DFT results

crystal & system & theory & remark & result \\
\hline
cleavage of the Si–N bond by aqueous HF$_{2}$⁻ in the Si(OH)$_{3}$-NHCH$_{3}$ cluster model of SiCN & with 3 extra explicit water molecules and 1 M etchant, via an associative route & DLPNO-CCSD(T)/CBS//B3LYP-D4 plus ωB97M-V/SMD solvation & this method missed its lab check & Gibbs energy of the reactant complex relative to the separated reactants (25 °C) 3.2 kJ/mol; Gibbs energy of the first transition state relative to the separated reactants (Si-F forms, 25 °C) 29.6 kJ/mol; Gibbs energy of the intermediate relative to the separated reactants (adduct, 25 °C) -34.4 kJ/mol; Gibbs energy of the second transition state relative to the separated reactants (Si-N breaks, 25 °C) -22.8 kJ/mol; Gibbs energy of the product complex relative to the separated reactants (25 °C) -53.7 kJ/mol \\
Si–Ge bond cleavage in Si(GeH$_{3}$)(OH)$_{2}$-GeH$_{3}$ (a cluster model of SiGe) by F⁻ in aqueous solution & with 3 extra explicit water molecules and 1 M etchant, via an associative route & LC-ωPBE-D3(BJ)/SMD//B3LYP-D4 & this method missed its lab check & Gibbs energy of the reactant complex relative to the separated reactants (25 °C) 22.8 kJ/mol; Gibbs energy of the first transition state relative to the separated reactants (Si-F forms, 25 °C) 49.9 kJ/mol; Gibbs energy of the first intermediate relative to the separated reactants (adduct, 25 °C) 33.9 kJ/mol; Gibbs energy of the second transition state relative to the separated reactants (Si-Ge breaks, 25 °C) 47.7 kJ/mol; Gibbs energy of the second intermediate relative to the separated reactants (with the bond broken and a new group on the center, 25 °C) 32.3 kJ/mol; Gibbs energy of the third transition state relative to the separated reactants (H transfer, 25 °C) 34.3 kJ/mol \\
hydrolytic Si–N scission by the acid H$_{3}$O⁺(aq) in a Si(OH)$_{3}$-NHSiF$_{3}$ cluster representing silicon nitride & with 3 extra explicit water molecules and 1 M etchant, via an associative route & ωB97M-V/SMD//B3LYP-D4 & this method missed its lab check; probably too high, as the hydronium must stay beside the bond & Gibbs energy of the reactant complex relative to the separated reactants (25 °C) 33.4 kJ/mol; Gibbs energy of the first transition state relative to the separated reactants (Si-O forms, 25 °C) 81.0 kJ/mol; Gibbs energy of the intermediate relative to the separated reactants (adduct, 25 °C) 53.6 kJ/mol; Gibbs energy of the second transition state relative to the separated reactants (Si-N breaks and H transfer, 25 °C) 53.8 kJ/mol; Gibbs energy of the product complex relative to the separated reactants (25 °C) 14.8 kJ/mol \\
the aqueous cleavage of the Ge-H bond of GeH(GeH3)2-H (a cluster model of germanium) by water & 1 further explicit water, in pure water, direct path with no adduct & PBE0-D3(BJ)/SMD//B3LYP-D4 & this method missed its lab check & Gibbs energy of the reactant complex relative to the separated reactants (25 °C) 16.4 kJ/mol; Gibbs energy of the transition state relative to the separated reactants (Ge-O forms, Ge-H breaks and H transfer, 25 °C) 205.3 kJ/mol; Gibbs energy of the product complex relative to the separated reactants (25 °C) 27.2 kJ/mol \\
aqueous oxidation of the Si-H bond of Si-H at a corner of a ten-atom cage cut from silicon and capped with H, as on a (111) face (a cluster model of silicon) by HO2⁻ & 3 additional explicit water molecules, 1 M etchant, stepwise oxidation & r2SCAN-D4/SMD//B3LYP-D4 & this method missed its lab check & Gibbs energy of the reactant complex relative to the separated reactants (25 °C) 17.9 kJ/mol; Gibbs energy of the first transition state relative to the separated reactants (Si-O forms, 25 °C) 31.0 kJ/mol; Gibbs energy of the intermediate relative to the separated reactants (adduct, 25 °C) 16.6 kJ/mol; Gibbs energy of the second transition state relative to the separated reactants (H-O forms, Si-H breaks and O-O breaks, 25 °C) 39.0 kJ/mol; Gibbs energy of the product complex relative to the separated reactants (25 °C) -410.5 kJ/mol \\
Si-N cleavage reaction in the SiN_x wet etch by aqueous H$_{3}$PO$_{4}$ (model cluster Si(NHSiH$_{3}$)$_{2}$(OH)-NHSiH$_{3}$) & with 3 extra explicit water molecules and 1 M etchant, via an associative route & ωB97M-V/SMD//B3LYP-D4 & this method missed its lab check & Gibbs energy of the reactant complex relative to the separated reactants (25 °C) 27.0 kJ/mol; Gibbs energy of the first intermediate relative to the separated reactants (adduct, 25 °C) 22.1 kJ/mol; Gibbs energy of the second transition state relative to the separated reactants (H transfer, 25 °C) 31.8 kJ/mol; Gibbs energy of the second intermediate relative to the separated reactants (adduct, 25 °C) 14.8 kJ/mol; Gibbs energy of the third transition state relative to the separated reactants (Si-N breaks, 25 °C) 24.9 kJ/mol; Gibbs energy of the product complex relative to the separated reactants (25 °C) -32.2 kJ/mol \\
SiGe cluster model SiH(GeH$_{3}$)$_{2}$-H undergoing Si-H oxidation by aqueous HO$_{2}$⁻ & 3 additional explicit water molecules, 1 M etchant, stepwise oxidation & PBE0-D3(BJ)/SMD//B3LYP-D4 & this method missed its lab check & Gibbs energy of the reactant complex relative to the separated reactants (25 °C) 22.2 kJ/mol; Gibbs energy of the first transition state relative to the separated reactants (Si-O forms, 25 °C) 34.9 kJ/mol; Gibbs energy of the intermediate relative to the separated reactants (adduct, 25 °C) 19.3 kJ/mol; Gibbs energy of the second transition state relative to the separated reactants (H-O forms, Si-H breaks, O-O breaks and H transfer, 25 °C) 72.6 kJ/mol; Gibbs energy of the product complex relative to the separated reactants (25 °C) -410.4 kJ/mol \\
the aqueous cleavage of the Si-C bond of Si(OH)3-C(SiH3)3 (a cluster model of SiC or SiCO) by HF2⁻ & 3 further explicit waters, etchant at 1 mol/L, associative path & r2SCAN-D4/SMD//B3LYP-D4 & this method missed its lab check & Gibbs energy of the reactant complex relative to the separated reactants (25 °C) -3.6 kJ/mol; Gibbs energy of the first transition state relative to the separated reactants (Si-F forms, 25 °C) 53.7 kJ/mol; Gibbs energy of the first intermediate relative to the separated reactants (adduct, 25 °C) 27.1 kJ/mol; Gibbs energy of the second transition state relative to the separated reactants (Si-C breaks, 25 °C) 69.9 kJ/mol; Gibbs energy of the second intermediate relative to the separated reactants (with the bond broken and a new group on the center, 25 °C) 37.1 kJ/mol; Gibbs energy of the product complex relative to the separated reactants (25 °C) -87.8 kJ/mol \\
aqueous cleavage of the Si-As bond of Si(OH)3-AsH2 (a cluster model of arsenic-doped silicon) by HF2⁻ & with 3 extra explicit water molecules and 1 M etchant, via an associative route & ωB97M-V/SMD//B3LYP-D4 & this method missed its lab check & Gibbs energy of the reactant complex relative to the separated reactants (25 °C) 7.6 kJ/mol; Gibbs energy of the first transition state relative to the separated reactants (Si-F forms, 25 °C) 58.2 kJ/mol; Gibbs energy of the first intermediate relative to the separated reactants (adduct, 25 °C) 33.3 kJ/mol; Gibbs energy of the second intermediate relative to the separated reactants (with the bond broken and a new group on the center, 25 °C) 15.1 kJ/mol; Gibbs energy of the product complex relative to the separated reactants (25 °C) -84.0 kJ/mol \\
Hf–O bond cleavage in Hf(OH)$_{3}$-OHf(OH)$_{3}$ (a cluster model of HfO$_{2}$) by H$_{3}$PO$_{4}$ in aqueous solution & extra explicit waters: 3, etchant: 1 M, path: new group binds to the metal first & ωB97M-V/C-PCM//B3LYP-D4 & this method missed its lab check; includes the metal's uptake of water; the metal may hold too few waters; forms with a further bridge, which can be much lower, were left out & Gibbs energy of the reactant complex relative to the separated reactants (25 °C) -114.9 kJ/mol; Gibbs energy of the first transition state relative to the separated reactants (Hf-O forms, 25 °C) -82.1 kJ/mol; Gibbs energy of the intermediate relative to the separated reactants (with the bond whole and a new group other than water on the metal, 25 °C) -139.4 kJ/mol; Gibbs energy of the second transition state relative to the separated reactants (Hf-O breaks, 25 °C) -86.9 kJ/mol; Gibbs energy of the product complex relative to the separated reactants (25 °C) -88.6 kJ/mol \\
oxidation by aqueous H$_{2}$O$_{2}$ of the Si–Si bond in silicon modeled as a Si(SiH$_{3}$)$_{2}$F–SiH$_{3}$ cluster & 3 additional explicit water molecules, 1 M etchant, stepwise oxidation & ωB97M-V/SMD//B3LYP-D4 & this method missed its lab check & Gibbs energy of the reactant complex relative to the separated reactants (25 °C) 25.5 kJ/mol; Gibbs energy of the intermediate relative to the separated reactants (adduct, 25 °C) 47.6 kJ/mol; Gibbs energy of the second transition state relative to the separated reactants (Si-O forms, Si-Si breaks, O-O breaks and H transfer, 25 °C) 73.3 kJ/mol; Gibbs energy of the product complex relative to the separated reactants (25 °C) -498.3 kJ/mol \\
oxidation of the Si–Ge bond in the SiGe cluster model SiH(GeH$_{3}$)(OH)-GeH$_{3}$ by HO$_{2}$⁻ in water & 3 additional explicit water molecules, 1 M etchant, stepwise oxidation & LC-ωPBE-D3(BJ)/SMD//B3LYP-D4 & this method missed its lab check & Gibbs energy of the reactant complex relative to the separated reactants (25 °C) -13.7 kJ/mol; Gibbs energy of the first transition state relative to the separated reactants (Si-O forms, 25 °C) 25.0 kJ/mol; Gibbs energy of the intermediate relative to the separated reactants (adduct, 25 °C) 11.4 kJ/mol; Gibbs energy of the second transition state relative to the separated reactants (Ge-O forms, Si-Ge breaks, O-O breaks and H transfer, 25 °C) 40.6 kJ/mol; Gibbs energy of the product complex relative to the separated reactants (25 °C) -456.3 kJ/mol \\
breaking of the In-O bond in a cluster model of In$_{2}$O$_{3}$, In(OH)$_{2}$(H$_{2}$O)-OIn(OH)$_{2}$(H$_{2}$O), by HF with H$_{3}$O⁺ participation in the aqueous phase & route starting with metal binding of the new group, in 1 M pre-associated etchant with 3 extra explicit solvent waters & r2SCAN-D4/SMD//B3LYP-D4 & this method missed its lab check; includes the metal's uptake of water; the metal may hold too few waters; forms with a further bridge, which can be much lower, were left out & Gibbs energy of the reactant complex relative to the separated reactants (25 °C) -136.0 kJ/mol; Gibbs energy of the first transition state relative to the separated reactants (In-F forms, 25 °C) -92.5 kJ/mol; Gibbs energy of the intermediate relative to the separated reactants (with the bond whole and a new group other than water on the metal, 25 °C) -129.6 kJ/mol; Gibbs energy of the second transition state relative to the separated reactants (In-O breaks and H transfer, 25 °C) -73.3 kJ/mol; Gibbs energy of the product complex relative to the separated reactants (25 °C) -86.3 kJ/mol \\
H$_{2}$O$_{2}$-mediated oxidation of the Ge–Ge bond of Ge(SiH$_{3}$)$_{2}$(OH)-GeH$_{3}$ (a molecular model of SiGe) in water & one-step oxidation, [etchant] = 1 M, 3 extra explicit H2O & ωB97M-V/C-PCM//B3LYP-D4 & this method missed its lab check & Gibbs energy of the reactant complex relative to the separated reactants (25 °C) 22.2 kJ/mol; Gibbs energy of the product complex relative to the separated reactants (25 °C) -343.4 kJ/mol \\
oxidation of the Si–Si bond in the silicon cluster model Si(OH)$_{3}$-SiH$_{3}$ by HO$_{2}$⁻ in aqueous solution & stepwise oxidation, etchant concentration 1 mol/L, no extra explicit H2O & ωB97M-V/SMD//B3LYP-D4 & this method missed its lab check; with so few waters the separated reactants lie too high, so the etchant seems too reactive & Gibbs energy of the reactant complex relative to the separated reactants (25 °C) -30.1 kJ/mol; Gibbs energy of the first transition state relative to the separated reactants (Si-O forms and H transfer, 25 °C) 0.7 kJ/mol; Gibbs energy of the intermediate relative to the separated reactants (adduct, 25 °C) -32.7 kJ/mol; Gibbs energy of the second transition state relative to the separated reactants (Si-O forms, Si-Si breaks, O-O breaks and H transfer, 25 °C) -7.1 kJ/mol; Gibbs energy of the product complex relative to the separated reactants (25 °C) -573.8 kJ/mol \\
aqueous cleavage of the B-O bond of B(OH)2-OPO(OH)2 (a cluster model of borophosphosilicate glass) by water (helped by H3PO4) & with 3 extra explicit water molecules and 1 M etchant, via an associative route & PBE0-D3(BJ)/SMD//B3LYP-D4 & this method missed its lab check & Gibbs energy of the reactant complex relative to the separated reactants (25 °C) -15.1 kJ/mol; Gibbs energy of the first transition state relative to the separated reactants (B-O forms, 25 °C) 14.7 kJ/mol; Gibbs energy of the first intermediate relative to the separated reactants (adduct, 25 °C) -19.8 kJ/mol; Gibbs energy of the second intermediate relative to the separated reactants (adduct, 25 °C) -12.5 kJ/mol; Gibbs energy of the third transition state relative to the separated reactants (B-O breaks, 25 °C) 10.7 kJ/mol; Gibbs energy of the product complex relative to the separated reactants (25 °C) -33.8 kJ/mol \\